{"compound": "TaNa2CsS4", "space_group": "I-42m, No. 121", "method": "PET-MAD-S 1.6 (machine-learned potential)", "formation energy [eV/atom]": -1.43}